First-principles data

Task: estimate the PBEsol result for the (0001) surface of Sc4IrNi2 [R-3m] (21.5 Å film).
Answer: electron work function 2.65 eV

Task: estimate the r2SCAN result for a 2D sheet of NbSn<sub>3</sub>S<sub>8</sub> [#12] (1 layer) (remark: doubtful).
Answer: electron work function 5.76 eV

Task: estimate the HISS result for a (100)-oriented surface of Ti<sub>3</sub>TaW<sub>4</sub> [#35] (7.9 Å film).
Answer: electron work function 3.78 eV

Q: What does HSE12 give for the (10-11) surface of AlB2-type YB2 [P6/mmm] (20.5 Å film)?
A: The electron work function is 3.22 eV.